Computed values

Ce2CaBr6 (C2/m) by r2SCAN+rVV10 => electron mass within layers 19 m_e, electron density of states mass 18 m_e, effective density of conduction states at 300 K 1.9e+21 per cm³, distance to the next conduction band of its spin 0.00 eV, distance to the conduction bottom of the other spin 0.08 eV, hole mass 4.3 m_e
γ-ferric oxyhydroxide (Cmc2_1) by r2SCAN+U+rVV10 => electron mass within layers 2.3 m_e, electron density of states mass 7.0 m_e, effective density of conduction states at 300 K 4.7e+20 per cm³, distance to the next conduction band of its spin 0.02 eV, hole mass 2.4 m_e, hole mass within layers 1.7 m_e
SiPBr (Pmn21) by r2SCAN+rVV10 => electron mass within layers 0.24 m_e, electron density of states mass 1.0 m_e, effective density of conduction states at 300 K 2.6e+19 per cm³, distance to the next conduction band 1.15 eV, hole mass 1.3 m_e, hole mass within layers 0.95 m_e
Ge2SiAs3 (C2/m) by r2SCAN+rVV10 => electron mass within layers 0.27 m_e, electron density of states mass 0.83 m_e, effective density of conduction states at 300 K 1.9e+19 per cm³, distance to the next conduction band 0.21 eV, hole mass 0.48 m_e, hole mass within layers 0.69 m_e
Bi2YS4Cl (C2/m) by r2SCAN+rVV10 => electron mass within layers 0.24 m_e, electron density of states mass 0.30 m_e, effective density of conduction states at 300 K 4.1e+18 per cm³, distance to the next conduction band 0.69 eV, hole mass 1.0 m_e, hole mass within layers 0.79 m_e
AlBS3 (Cmc2_1) by r2SCAN+rVV10 => electron mass within layers 0.34 m_e, electron density of states mass 0.97 m_e, effective density of conduction states at 300 K 2.4e+19 per cm³, distance to the next conduction band 0.25 eV, hole mass 1.1 m_e, hole mass within layers 0.77 m_e
ordered MgI1.5Br0.5 (C2/m) by r2SCAN+rVV10 => electron mass within layers 0.41 m_e, electron density of states mass 0.78 m_e, effective density of conduction states at 300 K 1.7e+19 per cm³, distance to the next conduction band 0.42 eV, hole mass 0.93 m_e, hole mass within layers 0.68 m_e
TlCdVO4 (P21/m) by r2SCAN+rVV10 => electron mass within layers 1.8 m_e, electron density of states mass 3.4 m_e, effective density of conduction states at 300 K 1.6e+20 per cm³, distance to the next conduction band 0.00 eV, hole mass 1.2 m_e, hole mass within layers 1.8 m_e
PaPmSe4 (C2/m) by r2SCAN+rVV10 => electron mass within layers 3.3 m_e, electron density of states mass 9.1 m_e, effective density of conduction states at 300 K 6.9e+20 per cm³, distance to the next conduction band 0.01 eV, hole mass 0.61 m_e, hole mass within layers 0.53 m_e
ordered CuI0.5Cl1.5 (Pm) by r2SCAN+rVV10 => electron mass within layers 13 m_e, electron density of states mass 10 m_e, effective density of conduction states at 300 K 8.2e+20 per cm³, distance to the next conduction band of its spin 0.01 eV, hole mass 1.1 m_e, hole mass within layers 0.85 m_e
PuP2O6F2 (C2/m) by r2SCAN+rVV10 => electron mass within layers 11 m_e, electron density of states mass 9.1 m_e, effective density of conduction states at 300 K 6.9e+20 per cm³, distance to the next conduction band of its spin 0.25 eV, distance to the conduction bottom of the other spin 0.97 eV, hole mass 2.2 m_e
NaAsF4 (P2_1/c) by r2SCAN+rVV10 => electron mass within layers 2.3 m_e, electron density of states mass 5.2 m_e, effective density of conduction states at 300 K 3e+20 per cm³, distance to the next conduction band 0.00 eV, hole mass 4.6 m_e, hole mass within layers 4.4 m_e
UGaCl6 (C2/m) by r2SCAN+rVV10 => electron mass within layers 6.7 m_e, electron density of states mass 10 m_e, effective density of conduction states at 300 K 8.4e+20 per cm³, distance to the next conduction band of its spin 0.01 eV, hole mass 2.8 m_e, hole mass within layers 1.9 m_e
NaCl5 (Cm) by r2SCAN+rVV10 => electron mass within layers 1.1 m_e, electron density of states mass 2.9 m_e, effective density of conduction states at 300 K 1.2e+20 per cm³, distance to the next conduction band 1.09 eV, hole mass 1.8 m_e, hole mass within layers 1.5 m_e
CuAgBr6 (P-1) by r2SCAN+rVV10 => electron mass within layers 1.0 m_e, electron density of states mass 4.4 m_e, effective density of conduction states at 300 K 2.3e+20 per cm³, distance to the next conduction band of its spin 0.34 eV, hole mass 1.3 m_e, hole mass within layers 0.96 m_e
Hg4AsI5 (Cmce) by r2SCAN+rVV10 => electron mass within layers 0.22 m_e, electron density of states mass 0.20 m_e, effective density of conduction states at 300 K 2.2e+18 per cm³, distance to the next conduction band 0.45 eV, hole mass 1.2 m_e, hole mass within layers 0.96 m_e
HoTe2O5Cl (P-1) by r2SCAN+rVV10 => electron mass within layers 0.68 m_e, electron density of states mass 1.0 m_e, effective density of conduction states at 300 K 2.5e+19 per cm³, distance to the next conduction band 0.08 eV, hole mass 1.1 m_e, hole mass within layers 0.73 m_e
PtZnCl6 (C2) by r2SCAN+rVV10 => electron mass within layers 4.2 m_e, electron density of states mass 4.9 m_e, effective density of conduction states at 300 K 2.7e+20 per cm³, distance to the next conduction band 0.13 eV, hole mass 2.0 m_e, hole mass within layers 2.5 m_e
C16H14CuO6 (P2_1/c) by r2SCAN+rVV10 => electron mass within layers 30 m_e, electron density of states mass 14 m_e, effective density of conduction states at 300 K 1.3e+21 per cm³, distance to the next conduction band of its spin 0.00 eV, distance to the conduction bottom of the other spin 2.32 eV, hole mass 16 m_e
C32H28Cu2N4O12 (P-1) by r2SCAN+rVV10 => electron mass within layers 50 m_e, electron density of states mass 10 m_e, effective density of conduction states at 300 K 8.5e+20 per cm³, distance to the next conduction band of its spin 0.00 eV, distance to the conduction bottom of the other spin 1.14 eV, hole mass 22 m_e
PrO4N (Aem2) by r2SCAN+rVV10 => electron mass within layers 2.8 m_e, electron density of states mass 3.3 m_e, effective density of conduction states at 300 K 1.5e+20 per cm³, distance to the next conduction band 0.02 eV, hole mass 3.8 m_e, hole mass within layers 2.6 m_e
PaDySe4 (C2/m) by r2SCAN+rVV10 => electron mass within layers 4.2 m_e, electron density of states mass 10 m_e, effective density of conduction states at 300 K 8.5e+20 per cm³, distance to the next conduction band 0.00 eV, hole mass 0.65 m_e, hole mass within layers 0.58 m_e
FeMnCl4 (C2/m) by r2SCAN+U+rVV10 => electron mass within layers 1.6 m_e, electron density of states mass 2.7 m_e, effective density of conduction states at 300 K 1.1e+20 per cm³, distance to the next conduction band of its spin 0.85 eV, distance to the conduction bottom of the other spin 1.03 eV, hole mass 6.1 m_e
AlYSe3 (Cm) by r2SCAN+rVV10 => electron mass within layers 0.50 m_e, electron density of states mass 2.6 m_e, effective density of conduction states at 300 K 1.1e+20 per cm³, distance to the next conduction band 0.81 eV, hole mass 0.83 m_e, hole mass within layers 3.5 m_e